DFT results

Within DFT-PBE, SnGe3Si2N8 (space group Pm) (-0.75% uniaxial strain along [100]) is found to have a hole effective mass m_h* harmonically averaged over directions of 1.920 m_0, an E(ε) − E(0) of 0.516 meV atom⁻¹ and a uniaxial stress σ (positive in tension) of -1.406 GPa.
Within DFT-PBE, a 2D sheet of ordered W0.5Mo0.5Se2 is found to have a hole effective mass m_h* harmonically averaged over directions of 0.538 m_0.
MgSiO3 (space group R3c) (+1.2% biaxial strain in the (0001) plane) was studied in DFT-PBE, where its hole effective mass m_h* harmonically averaged over directions equals 1.832 m_0, its E(ε) − E(0) equals 3.824 meV atom⁻¹ and its mean in-plane stress σ_∥ (positive = tensile) equals 6.197 GPa.
Al2 In1 N6 Sc3 (space group P3m1) was studied in DFT-PBE, where its hole effective mass m_h* harmonically averaged over directions equals 0.545 m_0.
Within rSCAN, a 2D sheet of InCl3 (indium(III) chloride) (remark: doubtful) is found to have a hole effective mass m_h* harmonically averaged over directions of 2.067 m_0.
Cd1 O6 Si2 Zn1 (space group R3) was studied in DFT-r2SCAN (remark: doubtful), where its hole effective mass m_h* harmonically averaged over directions equals 2.141 m_0.
ordered Al0.25Ga0.75N (space group P3m1) (-1.5% uniaxial strain along [11-20]) was studied in AM05, where its hole effective mass m_h* harmonically averaged over directions equals 0.505 m_0, its E(ε) − E(0) equals 2.327 meV atom⁻¹ and its uniaxial stress σ (positive in tension) equals -4.504 GPa.
tetragonal germania (+1% biaxial strain in the (001) plane, other dimensions held) was studied in DFT-PBEsol, where its hole effective mass m_h* harmonically averaged over directions equals 1.292 m_0, its E(ε) − E(0) equals 2.236 meV atom⁻¹ and its mean in-plane stress σ_∥ (positive = tensile) equals 4.302 GPa.
Hf1 O6 Pb2 Ti1 (space group P4mm) was studied in PW91, where its hole effective mass m_h* harmonically averaged over directions equals 0.514 m_0.
orthorhombic MgSiN2 (space group Pna21) (+1% uniaxial strain along [100]) was studied in DFT-PBE, where its hole effective mass m_h* harmonically averaged over directions equals 1.429 m_0, its E(ε) − E(0) equals 0.787 meV atom⁻¹ and its uniaxial stress σ (positive in tension) equals 2.435 GPa.
Na2 O3 Zn2 (space group P43212) (-1% biaxial strain in the (100) plane) was studied in DFT (LDA), where its hole effective mass m_h* harmonically averaged over directions equals 0.881 m_0.
elpasolite Rb2NaAlF6 was studied in mBJ (remark: doubtful), where its hole effective mass m_h* harmonically averaged over directions equals 6.803 m_0.
Ge1 Hf1 O8 Si1 Sn1 (space group I-4m2) was studied in DFT-PBEsol, where its hole effective mass m_h* harmonically averaged over directions equals 2.384 m_0.
GaAl2N3 (space group P3m1) (+0.75% biaxial strain in the (10-10) plane) was studied in GLLB-SC (remark: doubtful), where its hole effective mass m_h* harmonically averaged over directions equals 0.618 m_0.
Ge2 O8 Pb1 Si1 (space group P3m1) was studied in DFT-PBEsol (remark: doubtful), where its hole effective mass m_h* harmonically averaged over directions equals 3.394 m_0.
PbZrO2Se (space group P4/mmm) (at 6 GPa) was studied in DFT-PBEsol, where its hole effective mass m_h* harmonically averaged over directions equals 0.160 m_0.
BaSnCl4 (space group R-3m) was studied in WC (remark: doubtful), where its hole effective mass m_h* harmonically averaged over directions equals 2.181 m_0.
K1 Na1 O3 Ti1 (space group C2/c) (+3% uniaxial strain along [010], other dimensions held) was studied in DFT-PBE (remark: doubtful), where its hole effective mass m_h* harmonically averaged over directions equals 2.696 m_0.
Within GFN1-xTB (tight binding), WMoS4 (space group R3m) (+2.4% biaxial strain in the (0001) plane) is found to have a hole effective mass m_h* harmonically averaged over directions of 0.590 m_0, an E(ε) − E(0) of 12.60 meV atom⁻¹ and a mean in-plane stress σ_∥ (positive = tensile) of 4.753 GPa.
Within vdW-DF, K2 Nb1 O6 V1 (space group Fm-3m) (remark: doubtful) is found to have a hole effective mass m_h* harmonically averaged over directions of 1.475 m_0.
Within r2SCAN+D3(BJ), Al1 B1 N2 (space group P-4m2) (+1% biaxial strain in the (110) plane) is found to have a hole effective mass m_h* harmonically averaged over directions of 0.702 m_0, an E(ε) − E(0) of 2.038 meV atom⁻¹ and a mean in-plane stress σ_∥ (positive = tensile) of 4.612 GPa.
anti-CdCl2-type caesium oxide (space group R-3m) was studied in DFT-r2SCAN, where its hole effective mass m_h* harmonically averaged over directions equals 2.428 m_0.
O9 Sr1 Ta2 Y2 (space group I4/mmm) (at 4 GPa) was studied in DFT-r2SCAN, where its hole effective mass m_h* harmonically averaged over directions equals 1.593 m_0.
ordered MoS1.5Te0.5 (space group P3m1) (-1.5% biaxial strain in the (0001) plane) was studied in PBE+D3(BJ), where its hole effective mass m_h* harmonically averaged over directions equals 1.103 m_0, its E(ε) − E(0) equals 7.142 meV atom⁻¹ and its mean in-plane stress σ_∥ (positive = tensile) equals -3.982 GPa.
Within DFT-PBE, Al1 Ga2 In1 O6 (space group Cm) (remark: doubtful) is found to have a hole effective mass m_h* harmonically averaged over directions of 1.764 m_0.
Within SCAN, Al5P3Sb2 (space group R3m) is found to have a hole effective mass m_h* harmonically averaged over directions of 0.259 m_0.
Within DFT (LDA), WMoTe4 (space group P-3m1) (remark: doubtful) is found to have a hole effective mass m_h* harmonically averaged over directions of 0.567 m_0.
ScGa2In3N6 (space group C2/m) (+2% uniaxial strain along [001]) was studied in DFT-r2SCAN, where its hole effective mass m_h* harmonically averaged over directions equals 0.619 m_0, its E(ε) − E(0) equals 4.208 meV atom⁻¹ and its uniaxial stress σ (positive in tension) equals 5.935 GPa.
Within DFT (LDA), ordered Ga1.5Al0.5O3 (space group R3) (+3% biaxial strain in the (0001) plane, other dimensions held) is found to have a hole effective mass m_h* harmonically averaged over directions of 1.702 m_0.
Ga7P4As3 (space group Cm) was studied in revPBE, where its hole effective mass m_h* harmonically averaged over directions equals 0.173 m_0.
Within revPBE, GaAlO3 (space group R32) (on the lattice of InAlO3) (remark: doubtful) is found to have a hole effective mass m_h* harmonically averaged over directions of 1.692 m_0.
Within DFT (LDA), a sheet of Ga4TeSeS2 is found to have a hole effective mass m_h* harmonically averaged over directions of 0.193 m_0.